Simulation summary

1. freestanding 2H-WS₂ (monolayer, 2% biaxial tensile strain) with one adsorbed Ni atom: DFT-HSE06 (remark: such sites, shapes and spins missed their lab check) z(Ni) − z(outer atomic plane), charge state q = 0 0.95 Å, Bader charge of Ni for the defect in charge state 0 0.29 e
2. single Ni atom adsorbed on free-standing monolayer 2H-MoS₂ under −2% biaxial strain: DFT-HSE06 (remark: such sites, shapes and spins missed their lab check) z(Ni) − z(outer atomic plane), charge state q = 0 1.00 Å, Bader charge of Ni for the defect in charge state 0 0.32 e, M_tot (spin only, q = -1) 1 μB, shortest Ni–S interatomic distance at charge -1 2.09 Å, z(Ni) − z(outer atomic plane), charge state q = -1 1.04 Å, Bader charge of Ni for the defect in charge state -1 0.24 e